Calculations on orthorhombic Bi2O3 (Pbcn, No. 60) with r2SCAN yield a nearest neighbours (Bi–O) of 2.09 Å.
Calculations on rhombohedral CaYTe2 (R-3m, No. 166) with r2SCAN+rVV10 yield a calculated band gap of 0.00 eV.
Calculations on rhombohedral Li2ZnGeF6 (R3, No. 146) with r2SCAN+SOC yield a valence spin splitting of 2 meV and a conduction spin splitting of 0.00 meV.
With r2SCAN+rVV10, we obtain for C15H17Cl2NO (Cc) a formation energy of -0.10 eV/atom.
With r2SCAN, we obtain for tetragonal CaRhGe (P4/nmm, No. 129) a shear modulus of 46.9 GPa, a Young's modulus of 116 GPa, a Poisson ratio of 0.24, a density of 5.91 g/cm³, a hydrostatic bulk modulus of 71.3 GPa and a universal anisotropy index of 0.73.
With r2SCAN+rVV10, we obtain for Ba2ZnBiAs (Cmc21) a colour CIELAB (L*) of 71, a colour CIELAB (a*) of -2, a colour CIELAB (b*) of -1 and a colour CIELAB (C*) of 2.
With r2SCAN, we obtain for Ni12Pt3Zn (P4/mmm) a states at the Fermi level per eV per atom of its element (Ni 3d) of 1.12, a states at the Fermi level per eV per atom of its element (Pt 5d) of 0.51 and a states at the Fermi level per eV per atom of its element (Zn 3d) of 0.011.
With r2SCAN+rVV10, we obtain for BaYS2 (R3m) a wavelength (dip in reflectance) of 550 nm and a reflectance (dip in reflectance) of 5 %.
With r2SCAN, we obtain for DyCo3Ga2 (P6/mmm) a largest spin moment within a sphere without 4f moments of 1.85 μB.
With r2SCAN, we obtain for K2Cr2PuS6 (C2/m) an electron density of states mass of 4.6 m_e, an effective density of conduction states at 300 K of 2.5e+20 per cm³, a distance to the next conduction band of its spin of 0.10 eV, a distance to the conduction bottom of the other spin of 1.23 eV, a hole mass of 6.5 m_e and a hole density of states mass of 5.0 m_e.
With r2SCAN, we obtain for monoclinic Co3InSn5 (C2/m, No. 12) a plasma frequency of 3.27 eV, a rms Fermi velocity of 7.49 ×10⁵ m/s, a resistivity times mean free path of 36.3 ×10⁻¹⁶ Ω m², a lowest plasma frequency of 2.88 eV, a highest plasma frequency of 3.90 eV and a resistivity times mean free path along best axis of 26.2 ×10⁻¹⁶ Ω m².
With r2SCAN, we obtain for rhombohedral LaZnAsO (R-3m, No. 166) a nearest neighbours (La–O) of 2.39 Å and a nearest neighbours (Zn–As) of 2.48 Å.